Calculations on substitutional S on Ni sites at the NiAl(110)/TaN(0001) interface (WC-type TaN, Ta-terminated) (one solute atom per 1.51 nm², matched at 13:20 surface cells, rotated by 16.1°, TaN strained by 1.5% and -0.6%) with r2SCAN meta-GGA (remark: not checked against measurements; an idealized interface, with no sites tried inside the TaN; the host has moments that may be an artifact; the conductor would break within itself first) yield a bulk-to-surface segregation energy (substitutional in NiAl to the TaN fracture face, negative when the surface is preferred) of -5.59 eV.
Calculations on Cl substituting for Ni at the metastable form of the coincidence interface of NiAl(110) with N-terminated wurtzite AlN(000-1) (one solute atom per 0.93 nm², matched at 8:11 surface cells, rotated by 12.4°, AlN strained by 3.7% and -2.7%) with r2SCAN meta-GGA (remark: not checked against measurements; an idealized interface, with no sites tried inside the AlN; the clean interface may be only metastable; the conductor would break within itself first; the fracture surfaces are metastable) yield an energy to move a solute from a substitutional site in bulk NiAl to the NiAl fracture surface (negative if bound) of -6.50 eV.
With r2SCAN meta-GGA, we obtain for P replacing Ni at the coincidence interface between NiAl(110) and Ru(0001) (one solute atom per 0.93 nm², matched at 8:15 surface cells, rotated by 30°, Ru strained by -0.2% and -2.2%) (remark: not checked against measurements; an idealized interface, with no sites tried inside the Ru; the conductor would break within itself first) a free-surface segregation energy from a substitutional site in bulk NiAl (negative if bound) (solute on the Ru fracture surface) of -3.22 eV.
With r2SCAN meta-GGA, we obtain for Si substituting for Al at the coincidence interface of NiAl(110) with bcc Ta(110) (one solute atom per 0.70 nm², matched at 2:3 surface cells, rotated by 0°, Ta strained by 0.1% and 0.1%) (remark: not checked against measurements; an idealized interface, with no sites tried inside the Ta; the conductor would break within itself first) a free-surface segregation energy from a substitutional site in bulk NiAl (negative if bound) (solute on the Ta fracture surface) of 1.43 eV.